Simulation summary

| Compound | Case | Theory | Remark | Result |
|---|---|---|---|---|
| clean (110) surface of GaAs | C atom (bonded to 3 H and N; one of 8 alike) of intact adsorbed Ti(NMe2)4, coverage 0.74 per nm² | r2SCAN+rVV10 | - | shortest C–H bond 1.09 Å; longest C–H bond length 1.10 Å; bonded C–N distance 1.45 Å; height h above the top non-H atom of the adsorbate-free slab 5.3 Å |
| hydroxylated monoclinic ZrO2(-111), with 4.5 bridging OH per nm² | C atom (bonded to 3 H and N; C-N 1.42 Å) of intact adsorbed Ta(NMe2)5, coverage 0.75 per nm² | r2SCAN+rVV10 | at best metastable, as a reacted form is lower; a bond of the surface opens | shortest C–H bond 1.10 Å; longest C–H bond length 1.12 Å; height h above the top non-H atom of the adsorbate-free slab 1.2 Å |
| AlN(10-10) with one NH2 on each surface Al atom and one H on each surface N atom | C atom (bonded to 3 H and Al; C-Al 2.00 Å; one of 2 alike) of intact adsorbed AlMe3, coverage 1.08 per nm² | r2SCAN+rVV10 | - | shortest C–H bond 1.09 Å; longest C–H bond length 1.10 Å; height h above the top non-H atom of the adsorbate-free slab 1.7 Å |
| clean (100) surface of TiN | C atom (in CH3In; bonded to 3 H and In) of the adsorbed product of the step InMe2* → InMe* + Me* (earlier: InMe3 dissociates at its bond to Me), coverage 0.86 per nm² | r2SCAN+rVV10 | the program warned about the relaxation's electronic state; the product may have lower forms | shortest C–H bond 1.09 Å; longest C–H bond length 1.10 Å; bonded C–In distance 2.25 Å; height h above the top non-H atom of the adsorbate-free slab 2.7 Å |
| bare GaN(10-10) | C atom (in C8H13Pt; bonded to 3 H and C) of reacted Pt(MeCp)Me3 (split into C8H13Pt (on Ga and N) and CH3 (on Ga)), coverage 1.01 per nm² | r2SCAN+rVV10 | other products may be lower | shortest C–H bond 1.09 Å; longest C–H bond length 1.10 Å; C-C bond distance 1.55 Å; height h above the top non-H atom of the adsorbate-free slab 2.3 Å |
| pristine (-111) facet of m-HfO2 | C atom (bonded to 3 H and Al, and to Hf of the surface) of intact adsorbed AlMe3, coverage 0.76 per nm² | r2SCAN+rVV10 | - | shortest C–H bond 1.09 Å; longest C–H bond length 1.10 Å; bonded C–Al distance 2.10 Å; adsorbate–substrate bond distance d(C–Hf) 2.52 Å; height h above the top non-H atom of the adsorbate-free slab 1.6 Å |
| a-Al2O3 (7.2 OH/nm²) | C atom (in a molecule with no bond to the surface; bonded to 3 H and Si; one of 3 alike) of intact adsorbed SiMe3(NEt2), coverage 0.90 per nm² | r2SCAN+rVV10 | one small patch, and a learned potential made the glass; the surface is metastable, as it has a lower form | shortest C–H bond 1.09 Å; longest C–H bond length 1.10 Å; bonded C–Si distance 1.87 Å; height h above the top non-H atom of the adsorbate-free slab 1.2 Å |
| clean Ta(110) | C atom (in C2H5Al; bonded to 2 H and Al, and to 2 Ta of the surface) of reacted AlMe2Cl (split into C2H5Al (on Ta), H (on Ta) and Cl (on Ta)), coverage 0.81 per nm² | r2SCAN+rVV10 | other products may be lower | shortest C–H bond 1.09 Å; longest C–H bond length 1.14 Å; bonded C–Al distance 2.21 Å; shortest C(adsorbate)–Ta(surface) bond length 2.12 Å; longest adsorbate–surface C–Ta bond 2.41 Å; height h above the top non-H atom of the adsorbate-free slab 1.8 Å |
| clean β-Si3N4(0001) surface | C atom (in C2H6N; bonded to 3 H and N; 1.7 Å above the adsorbate-free surface's top heavy atom) of reacted Ti(NMe2)4 (split into C6H18N3Ti (on N and Si) and C2H6N (on Si)), coverage 0.67 per nm² | r2SCAN+rVV10 | the surface is metastable, as it has a lower form; other products may be lower | shortest C–H bond 1.08 Å; longest C–H bond length 1.10 Å; bonded C–N distance 1.47 Å |
| (111) surface of iridium with 25% of its fcc hollows occupied by oxygen in a 2×2 superstructure | C atom (bonded to 3 H and N; C-N 1.48 Å; one of 2 alike) of intact adsorbed AlH3(NMe3), coverage 0.98 per nm² | r2SCAN+rVV10 | at best metastable, as a reacted form is lower | shortest C–H bond 1.09 Å; longest C–H bond length 1.10 Å; height h above the top non-H atom of the adsorbate-free slab 2.8 Å |
| amorphous InGaZnO4 with 6.9 OH per nm² | C atom (in C7H11NZr; bonded to 3 H and N; one of 2 alike) of the adsorbed product of the step O-H* + O-Zr(C5H5)(NMe2)2* → (O)2Zr(C5H5)(NMe2)* + HNMe2 (earlier: ZrCp(NMe2)3 binds at O-H and loses NMe2 as HNMe2), coverage 0.86 per nm² | r2SCAN+rVV10 | one small patch, and a learned potential made the glass; the surface is metastable, as it has a lower form; the product may have lower forms | shortest C–H bond 1.09 Å; longest C–H bond length 1.10 Å; bonded C–N distance 1.47 Å; height h above the top non-H atom of the adsorbate-free slab 0.4 Å |
| clean Rh(111) | C atom (bonded to 3 H and C; one of 3 alike) of intact adsorbed tBuNH2, coverage 1.01 per nm² | r2SCAN+rVV10 | - | shortest C–H bond 1.09 Å; longest C–H bond length 1.10 Å; C-C bond distance 1.52 Å; height h above the top non-H atom of the adsorbate-free slab 3.2 Å |
| H:Si0.5Ge0.5(100)-(2×1) with both atoms of every dimer singly H-terminated | C atom (in C9H17N2Zr; bonded to 3 H and N; one of 4 alike) of the adsorbed product of the step Si-H* + ZrCp(NMe2)3 → Si-Zr(C5H5)(NMe2)2* + HNMe2, coverage 0.82 per nm² | r2SCAN+rVV10 | one random arrangement of the alloy; the product may have lower forms | shortest C–H bond 1.09 Å; longest C–H bond length 1.10 Å; bonded C–N distance 1.45 Å; height h above the top non-H atom of the adsorbate-free slab 3.4 Å |
| Ru(0001) with one hcp-bound O atom per four top-layer Ru atoms (2×2 periodicity) | C atom (in C13H17HfO; bonded to 3 H and C; 1.7 Å above the adsorbate-free surface's top heavy atom) of reacted Hf(MeCp)2Me(OMe) (split into C13H17HfO (on O) and CH3 (on Ru)), coverage 0.57 per nm² | r2SCAN+rVV10 | other products may be lower | shortest C–H bond 1.09 Å; longest C–H bond length 1.12 Å; C-C bond distance 1.49 Å |
| hydroxylated wurtzite ZnO(10-10) with 3.0 terminal OH, 3.0 bridging OH and 3.0 H2O per nm² | C atom (in C8H24N4Ta; bonded to 3 H and N; one of 8 alike) of the adsorbed product of the step O-H* + Ta(NMe2)5 → O-Ta(NMe2)4* + HNMe2, coverage 0.75 per nm² | r2SCAN+rVV10 | the product may have lower forms | shortest C–H bond 1.09 Å; longest C–H bond length 1.10 Å; bonded C–N distance 1.45 Å; height h above the top non-H atom of the adsorbate-free slab 1.8 Å |
| F-covered Si(100)-p(2×1) with all dimers doubly occupied (one F per dimer Si) | C atom (bonded to 3 H and N; C-N 1.45 Å; one of 4 alike) of intact adsorbed ZrCp(NMe2)3, coverage 0.85 per nm² | r2SCAN+rVV10 | at best metastable, as a reacted form is lower | shortest C–H bond 1.09 Å; longest C–H bond length 1.10 Å; height h above the top non-H atom of the adsorbate-free slab 4.3 Å |